DFT results

Task: estimate the HSE06 result for Cu2HgSiO4 [Pmn21] (-0.75% uniaxial strain along [010]).
Answer: theoretical smallest direct gap 0.236 eV

Q: What does DD-r2SCANH give for Zn2PN3 [#36] (uniaxial strain ε = -2.4% along [100])?
A: The theoretical smallest direct gap is 5.444 eV.

Task: estimate the PBEsol result for AgSc4AlSe8 [#111] (uniaxial strain ε = -1.2% along [100]).
Answer: theoretical smallest direct gap 1.604 eV

Task: estimate the r²SCAN result for AgAlSnTe4 [#82].
Answer: theoretical smallest direct gap 1.188 eV

Q: What does HSE06 give for Ag3AsS3Te [#160]?
A: The theoretical smallest direct gap is 1.790 eV.

Task: estimate the M06-SX result for 15R-zinc sulfide.
Answer: theoretical smallest direct gap 3.458 eV
As measured, ZnS (sphalerite, F-43m) has a band gap of 3.6 eV (at Γ).

Task: estimate the HSEsol result for C18H8B2N4O4 [#2].
Answer: theoretical smallest direct gap 1.437 eV

Task: estimate the LAK result for YAlCO [#166] (uniaxial strain ∥ [11-20]: -2.4%, transverse dimensions constant).
Answer: theoretical smallest direct gap 1.495 eV

Task: estimate the HSE06+D3 result for C18H8Se4 [#14].
Answer: theoretical smallest direct gap 2.550 eV and hole mass (harmonic mean over directions) 1.221 m_e

Q: What does QSGW give for NaCuBrI [P3m1]?
A: The theoretical smallest direct gap is 4.315 eV.

Q: What does HSE06 give for Pb2MgS3 [Amm2]?
A: The theoretical smallest direct gap is 1.474 eV.

Q: What does mTASK give for Cd5HgS3Te3 [#8]?
A: The theoretical smallest direct gap is 1.589 eV.

Task: estimate the HSE06 result for chalcopyrite ZnGeAs2 [I-42d] (at 0.5 GPa).
Answer: theoretical smallest direct gap 1.074 eV
In experiments on ZnGeAs2 (chalcopyrite, I-42d) at ambient pressure, the band gap is 1.15 eV (300 K).

Task: estimate the TASK result for CuTiNS [#166] (remark: doubtful: the gap is so narrow that the bands may be crossed or inverted).
Answer: theoretical smallest direct gap 0.796 eV

Task: estimate the HSE06+D3 result for CTe2 (carbon ditelluride) [#60].
Answer: theoretical smallest direct gap 1.601 eV and hole mass (harmonic mean over directions) 0.491 m_e

Task: estimate the HSE06 result for CsGeTaS5 [#2] (external pressure of 2 GPa).
Answer: theoretical smallest direct gap 1.580 eV

Q: What does LDA give for LiLuH4 [#88]?
A: The theoretical smallest direct gap is 2.551 eV.

Task: estimate the WC result for CsLuS2 [#166].
Answer: theoretical smallest direct gap 2.569 eV

Task: estimate the PBEsol result for PbGe2S3 [P21/m] (on the lattice of PbGe2Se3).
Answer: theoretical smallest direct gap 0.388 eV

Q: What does AM05 give for ScZn3AlO6 [#160] ((11-20)-plane biaxial strain: -1.5%)?
A: The theoretical smallest direct gap is 2.305 eV.

Q: What does HSE12s give for C2H12Ga2N2 [P21/c] (at 1 GPa)?
A: The theoretical smallest direct gap is 6.060 eV.

Task: estimate the r2SCAN+D3(BJ)+SOC result for HfSnS4 [#12].
Answer: theoretical smallest direct gap 1.032 eV

Q: What does DD-r2SCANH give for C5H8F4N2O [C2/c] (+1.5% biaxial strain in the (001) plane, other dimensions held)?
A: The theoretical smallest direct gap is 9.504 eV.

Q: What does r²SCAN give for Rb2MgIBr3 [#71] (external pressure of 3 GPa)?
A: The theoretical smallest direct gap is 4.753 eV.